When orthorhombic WGe₂ in Pnma is calculated with r²SCAN, the total DOS at the Fermi energy calculated with SOC is 0.11 per eV per atom.
We ran r²SCAN on tetragonal LuNbOs₂ in P4/mmm and found that its total DOS at the Fermi energy calculated with SOC is 0.18 per eV per atom and its E_coh with spin-orbit coupling is 6.92 eV/atom.
When tetragonal Hf₂TiIn in I4/mmm is calculated with r²SCAN, the total DOS at the Fermi energy calculated with SOC is 0.67 per eV per atom.
When rhombohedral KHf₄CN₄ in R3̄m is calculated with r²SCAN, the total DOS at the Fermi energy calculated with SOC is 0.09 per eV per atom and the E_coh with spin-orbit coupling is 6.76 eV/atom.
We ran r²SCAN on tetragonal Mg₂Pt₃CuSi₄ in P4̄m2 and found that its total DOS at the Fermi energy calculated with SOC is 0.41 per eV per atom and its E_coh with spin-orbit coupling is 4.66 eV/atom.
We ran r²SCAN on orthorhombic HfZr₃Ti in Cmcm and found that its total DOS at the Fermi energy calculated with SOC is 1.06 per eV per atom and its E_coh with spin-orbit coupling is 5.43 eV/atom.
When rhombohedral Pt₂CuSi₄ in R3̄m is calculated with r²SCAN, the total DOS at the Fermi energy calculated with SOC is 0.30 per eV per atom and the E_coh with spin-orbit coupling is 5.01 eV/atom.
When monoclinic FeVTe₄ in C2/m is calculated with r2SCAN+rVV10, the total DOS at the Fermi energy calculated with SOC is 0.51 per eV per atom.